First-principles data

- tetragonal rutile SnO$_2$, molybdenum at the tin position, charge +1, spin 1/2, about D2h symmetry: DD-PBE0 on HSE06 geometries sum of Mo atomic spin populations 0.83 electrons, sum of O atomic spin populations 0.12 electrons, sum of Sn atomic spin populations 0.05 electrons
- TiAl$_3$ (space group I4/mmm, No. 139), He$_\text{i}$ diffusion: r2SCAN+rVV10 on rescaled r2SCAN geometries (remark: not checked against measurements) activation barrier for 3D migration neglecting zero-point vibrational energy 0.96 eV, E$_m$ for 3D diffusion (incl. r2SCAN ZPE) 0.90 eV